Calculated properties

* amorphous gallium-zinc oxide (2:1 Ga:Zn), O atom (bonded to 2 Ga and 1 Zn; 3.77 Å from the defect) at an O vacancy with one H 2.8 Å away (charge -1; as H on metal; the missing O was bonded to 2 Ga and 1 Zn; the metals nearest to the vacant site are Ga at 1.5 Å, Ga at 1.5 Å, Zn at 2.6 Å, Ga at 3.5 Å and Zn at 3.5 Å): LAK on r2SCAN geometries (remark: such values missed their lab check; a learned potential made the glass; metals trap two of the electrons) ¹⁷O C_Q 4.79 MHz
* amorphous In-Ga-Zn oxide (In:Ga:Zn = 1:1:2), O atom (neighbours Ga at 1.91 Å (which has 4 O), Zn at 1.94 Å (4 O), Zn at 1.99 Å (3 O), Zn at 2.13 Å (4 O); 2.28 Å from the defect) at an O vacancy (charge +2; the missing O was bonded to 1 Ga and 3 Zn; nearest metals Zn at 2.2 Å, Zn at 2.3 Å, Zn at 2.3 Å, Ga at 2.7 Å and Zn at 3.2 Å): HSE06 on r2SCAN geometries (remark: such values missed their lab check; a learned potential made the glass; the sign means little, as η is near 1) ¹⁷O C_Q 2.14 MHz, electric field gradient asymmetry parameter 0.84
* amorphous multicomponent oxide with In, Ga and Zn cations in a mole ratio of 1:3:6, O atom (bonded to 2 Ga and 1 Zn; 3.27 Å from the defect) at interstitial H (charge +1; as a hydroxyl; nearest metals Zn at 2.4 Å, Zn at 2.4 Å, Zn at 2.6 Å, Ga at 2.8 Å and Zn at 2.8 Å): HSE06 on r2SCAN geometries (remark: such values missed their lab check; a learned potential made the glass; includes a lasting rearrangement of the glass) ¹⁷O C_Q 5.03 MHz
* amorphous multicomponent oxide with In, Ga and Zn cations in a mole ratio of 1:4:1, O atom (bonded to 2 Ga and 1 Zn at 1.81 to 2.07 Å), defect-free, melt-quenched sample 5: LAK on r2SCAN geometries (remark: such values missed their lab check; a learned potential made the glass) ¹⁷O C_Q -4.46 MHz
* amorphous multicomponent oxide with In, Ga and Zn cations in a mole ratio of 4:2:3, O atom (bonded to 3 In and 1 Zn; 3.06 Å from the defect) at an O vacancy (charge +2; the missing O was bonded to 2 In, 1 Ga and 1 Zn; nearest metals In at 2.1 Å, Zn at 2.3 Å, Ga at 2.5 Å, In at 2.7 Å and In at 3.4 Å): LAK on r2SCAN geometries (remark: such values missed their lab check; a learned potential made the glass) ¹⁷O C_Q 2.24 MHz
* a-InGaZnO₄ obtained at a quenching rate of 270 K ps⁻¹, O atom (bonded to 2 Ga and 1 Zn; 3.43 Å from the defect) at an O vacancy with one H 2.3 Å away (charge -1; as H on metal; the missing O was bonded to 2 In and 2 Zn; the metals nearest to the vacant site are Zn at 1.6 Å, In at 1.8 Å, Zn at 1.9 Å, In at 2.3 Å and Ga at 3.4 Å): HSE06 on r2SCAN geometries (remark: such values missed their lab check; a learned potential made the glass; it may ionize in a larger cell; metals trap two of the electrons, and in HSE06 such forms are almost never as stable as charge +1) ¹⁷O C_Q 5.90 MHz
* amorphous indium-gallium oxide (1:1 In:Ga), O atom (bonded to 1 In and 2 Ga at 1.86 to 2.17 Å), defect-free, melt-quenched sample 8: LAK on r2SCAN geometries (remark: such values missed their lab check; a learned potential made the glass) ¹⁷O C_Q 4.74 MHz
* amorphous indium-gallium oxide (1:5 In:Ga), O atom (neighbours Ga at 1.87 Å (which has 5 O), In at 2.04 Å (4 O), In at 2.07 Å (6 O); 2.73 Å from the defect) at interstitial H (charge -1; as H on metal; nearest metals Ga at 1.6 Å, In at 2.0 Å, In at 3.3 Å, Ga at 3.4 Å and Ga at 3.5 Å): LAK on r2SCAN geometries (remark: such values missed their lab check; a learned potential made the glass; usually not the lowest form at this charge) ¹⁷O C_Q 5.68 MHz, electric field gradient asymmetry parameter 0.28